When the ligand transfer F* + AlCl(CH3)2 → Cl* + AlF(CH3)2, which hands Cl to a top Si atom (originally bonded to 3 O and 1 F) on α-cristobalite SiO2(101) with 4.9 F per nm² (1.63 nm² cell) is calculated with r2SCAN+rVV10 (remark: not checked against measurements), the adsorption energy before reaction (negative if bound) is -0.59 eV and the reaction energy (from the separated reactants to the separated products) is 0.32 eV.
When the reaction H2S(g) → SH* + H* (dissociative adsorption) at the two atoms of one dimer (bare Si and bare Si) on hydrogen-passivated (2×1) reconstruction of the silicon (001) surface, outside the reaction site (A = 2.36 nm² per surface cell) is calculated with HSE06-D3(BJ)//r2SCAN+rVV10 (remark: not checked against measurements), the adsorption energy before reaction (negative if bound) is -0.82 eV and the reaction energy (from the separated reactants to the product) is -2.76 eV.
We ran RPBE//r2SCAN+rVV10 on the reaction SiH3CH3(g) → SiH2CH3* + H* (dissociative adsorption) at two neighbouring rebonded atoms at a step's foot (bare Ge and bare Ge) on stepped Si(001)-(2×1) with rebonded SB steps, H-terminated except at the reaction site (A = 4.73 nm² per surface cell) (remark: not checked against measurements) and found that its adsorption energy before reaction (negative if bound) is 0.02 eV and its reaction energy (from the separated reactants to the product) is -1.39 eV.
We ran r2SCAN+rVV10 on the reaction N-H* + AlEt3 → N-AlEt2* + C2H6 (first ligand exchange) on NH2/NH-terminated β-Si3N4(0001) (6.0 NH2 nm⁻², 6.0 NH nm⁻²) (A = 1.50 nm² per surface cell) (remark: not checked against measurements) and found that its adsorption energy before reaction (negative if bound) is -1.63 eV, its reaction energy (from the separated reactants to the separated products) is -1.38 eV, its reaction energy (from the separated reactants to the separated products, at the best site found) is -2.06 eV, its reaction energy (from the separated reactants to the adsorbed products, before desorption) is -1.70 eV and its desorption energy of the gaseous product is 0.32 eV.
When the reaction SiF4(g) → SiF3* + F* (dissociative adsorption) at two neighbouring atoms of a step's edge (bare C and bare C) on H-covered 4H-SiC(0001) with bilayer steps, apart from the reacting sites (A = 2.62 nm² per surface cell) is calculated with RPBE//r2SCAN+rVV10 (remark: not checked against measurements), the adsorption energy before reaction (negative if bound) is 0.14 eV and the reaction energy (from the separated reactants to the product) is -0.03 eV.